Compound & Space group & System & Method & BEEF-vdW energy relative to the mixture of competing phases [meV atom⁻¹] \\
\hline
Zr₄Sc₅N₁₀ & No. 12 & compare: mixture & BEEF-vdW against the same mixture relaxed again & 38 \\